the gas-phase conversion of MoCl5 to Mo(CH3O)Cl4 via protonolysis by CH3OH with release of HCl was studied in ωB97M-V//ωB97X-D3(BJ), where its quantum tunnelling correction factor at 100 °C from the Eckart model for the highest transition state equals 0.90, its quantum tunnelling correction factor at 200 °C from the Eckart model for the highest transition state equals 0.89, its quantum tunnelling correction factor at 300 °C from the Eckart model for the highest transition state equals 0.90 and its quantum tunnelling correction factor at 400 °C from the Eckart model for the highest transition state equals 0.90. the gas-phase protolysis Si(CH3)3(N(CH3)2) + HI → SiI(CH3)3 + HN(CH3)2 was studied in ωB97M-V//ωB97X-D3(BJ), where its quantum tunnelling correction factor at 100 °C from the Eckart model for the highest transition state equals 1, its quantum tunnelling correction factor at 200 °C from the Eckart model for the highest transition state equals 1, its quantum tunnelling correction factor at 300 °C from the Eckart model for the highest transition state equals 1 and its quantum tunnelling correction factor at 400 °C from the Eckart model for the highest transition state equals 1. the gas-phase reaction SiCl3(CH2CH2CH3) + Si(OCH3)(OSiH3)3 → SiCl2(OCH3)(CH2CH2CH3) + SiCl(OSiH3)3 (second reactant: a molecular model of a methoxy group; surface modeled: silica) was studied in ωB97M-V//ωB97X-D3(BJ), where its quantum tunnelling correction factor at 100 °C from the Eckart model for the highest transition state equals 1, its quantum tunnelling correction factor at 200 °C from the Eckart model for the highest transition state equals 1, its quantum tunnelling correction factor at 300 °C from the Eckart model for the highest transition state equals 1 and its quantum tunnelling correction factor at 400 °C from the Eckart model for the highest transition state equals 1. Within ωB97M-V//ωB97X-D3(BJ), the metathesis reaction CuCl + Al(C2H5)3 → Cu(C2H5) + Al(C2H5)2Cl in the gas phase is found to have a quantum tunnelling correction factor at 100 °C from the Eckart model for the highest transition state of 1, a quantum tunnelling correction factor at 200 °C from the Eckart model for the highest transition state of 1, a quantum tunnelling correction factor at 300 °C from the Eckart model for the highest transition state of 1 and a quantum tunnelling correction factor at 400 °C from the Eckart model for the highest transition state of 1. Within ωB97M-V//ωB97X-D3(BJ), the gas-phase conversion of SiHCl3 to SiCl3NHC(CH3)3 via protonolysis by (CH3)3CNH2 with release of H2 is found to have a quantum tunnelling correction factor at 100 °C from the Eckart model for the highest transition state of 7.3, a quantum tunnelling correction factor at 200 °C from the Eckart model for the highest transition state of 2.9, a quantum tunnelling correction factor at 300 °C from the Eckart model for the highest transition state of 2 and a quantum tunnelling correction factor at 400 °C from the Eckart model for the highest transition state of 1.6. the gas-phase conversion of SiH2Cl2 to SiH2ClNHNH2 via protonolysis by N2H4 with release of HCl was studied in ωB97M-V//ωB97X-D3(BJ), where its quantum tunnelling correction factor at 100 °C from the Eckart model for the highest transition state equals 1, its quantum tunnelling correction factor at 200 °C from the Eckart model for the highest transition state equals 1, its quantum tunnelling correction factor at 300 °C from the Eckart model for the highest transition state equals 1 and its quantum tunnelling correction factor at 400 °C from the Eckart model for the highest transition state equals 1. the gas-phase abstraction SiCl4 + SiH3 → SiCl3 + SiH3Cl was studied in ωB97M-V//ωB97X-D3(BJ), where its quantum tunnelling correction factor at 100 °C from the Eckart model for the highest transition state equals 1.1, its quantum tunnelling correction factor at 200 °C from the Eckart model for the highest transition state equals 1.1, its quantum tunnelling correction factor at 300 °C from the Eckart model for the highest transition state equals 1.1 and its quantum tunnelling correction factor at 400 °C from the Eckart model for the highest transition state equals 1. the gas-phase protolysis Ni(CH2CHCH2)Cp + CH3OH → Ni(CH3O)Cp + CH3CHCH2 was studied in ωB97M-V//ωB97X-D3(BJ), where its Eckart transmission coefficient κ at 100 °C (highest TS, triplet pathway) equals 3.9, its Eckart transmission coefficient κ at 200 °C (highest TS, triplet pathway) equals 2.3, its Eckart transmission coefficient κ at 300 °C (highest TS, triplet pathway) equals 1.7 and its Eckart transmission coefficient κ at 400 °C (highest TS, triplet pathway) equals 1.5.